Calculated properties

The (100) surface of InAlSe2 in I4/mcm (12.2 Å film) was studied in DFT (LDA) (remark: doubtful), where its average DOS within approximately ±0.2 eV of the Fermi level equals 0.155 states/eV per atom.
Within HSEsol+SOC, a (001) film of RbNaMgO2 (about 9 Å thick (on the ordered crystal's own axes), with K for the outermost Rb) is found to have an IP of 4.49 eV.